Calculated properties

compound	symmetry	system	theory	remark	result
In1 N3 Sc1 Y1	P3m1	strontium-for-scandium substitution, substitution level 1/4	GGA-PBE	doubtful	net spin moment of the cell 0.274 μB; largest spin moment on one atom 0.027 μB
GeSiO4	Cmmm	(010) surface, 6.1 Å film	GGA-PBEsol	-	electron affinity 5.4 eV
MgZn2-type ZrRu2	-	neutral ruthenium monovacancy (site 2 of 2), 36-site supercell, μ_Ru at the Ru-rich limit	GGA-PBEsol	-	formation energy 2.8 eV
Ge1 Hf1 O8 Si1 Sn1	I-4m2	neutral oxygen monovacancy (3-fold site), 24-atom supercell, elemental reference states	GGA-PBE	doubtful: it includes the strain energy of another functional's geometry	formation energy 2.9 eV